AlPd5Ni4Ti2 [#123] | DFT (r2SCAN) | net moment: 0.00 μB per atom
Ga3Sc2Y3O12 [#157] | DFT (r2SCAN) | net moment: 0.00 μB per atom
AlLiC [#166] | DFT (r2SCAN) | net moment: 0.00 μB per atom
Nb2SnO7 [#15] | DFT (r2SCAN) | net moment: 0.00 μB per atom
EuB2O4 [#15] | DFT (r2SCAN) (remark: the magnetic order is undecided) | net moment: 1.00 μB per atom
YPd3S4 [Pm-3n] | DFT (r2SCAN) | net moment: 0.00 μB per atom
SrSc8Mg23 [P4/mmm] | DFT (r2SCAN) | net moment: 0.00 μB per atom
Nd3Si6N11 [#100] | HSEsol (remark: 4f moments left out) | net moment: 0.00 μB per atom
SiBCP [#25] | r²SCAN+rVV10 | net moment: 0.00 μB per atom
Pd7MgSi2 [#139] | DFT (r2SCAN) | net moment: 0.00 μB per atom
AuCs2 [#166] | r²SCAN+rVV10 (remark: the magnetic order is undecided) | net moment: 0.12 μB per atom
GaInK2SeS3 [#15] | DFT (r2SCAN) | net moment: 0.00 μB per atom
InSc15Fe7PbS32 [#8] | DFT (r2SCAN) (remark: the magnetic order is undecided) | net moment: 0.07 μB per atom
KNaGa2O4 [I-4] | hybrid DFT (HSE06) | net moment: 0.00 μB per atom
Al5Mn2 [#63] | DFT (r2SCAN) (remark: the magnetic order is undecided) | net moment: 0.05 μB per atom
Co3Ni2CuTe2 [P3m1] | DFT (r2SCAN) (remark: the magnetic order is undecided) | net moment: 0.93 μB per atom
ZnCu2SiTe2S2 [#5] | r²SCANh | net moment: 0.00 μB per atom
CaHfN2 [R-3m] | DFT (r2SCAN) | net moment: 0.00 μB per atom
AlGaO3 [#62] | r²SCAN+rVV10 | net moment: 0.00 μB per atom
K2TeOF4 [#63] | r²SCAN+rVV10 | net moment: 0.00 μB per atom
Mn2Co3Al [Cmmm] | DFT (r2SCAN) | net moment: 1.34 μB per atom
FeCsGe2O6 [#88] | r²SCAN+U | net moment: 0.00 μB per atom
Al2NiS4 [#164] | r²SCAN+rVV10 | net moment: 0.00 μB per atom
BiTe [#12] | DFT (r2SCAN) | net moment: 0.00 μB per atom
bixbyite V2O3 | hybrid DFT (HSE06) | net moment: 0.00 μB per atom
Al2AsS [#164] | hybrid DFT (HSE06) | net moment: 0.00 μB per atom
Ti2MnN3 [#139] | DFT (r2SCAN) | net moment: 0.00 μB per atom
Cu3Th3Sb4 [#220] | DFT (r2SCAN) | net moment: 0.00 μB per atom
InY7N7 [#129] | DFT (r2SCAN) | net moment: 0.00 μB per atom
TaRaO3 [#221] | DFT (r2SCAN) | net moment: 0.00 μB per atom
MoKO2 [#166] | r²SCANh | net moment: 0.00 μB per atom
Ni2LiH3 [#139] | DFT (r2SCAN) (remark: the magnetic order is undecided) | net moment: 0.00 μB per atom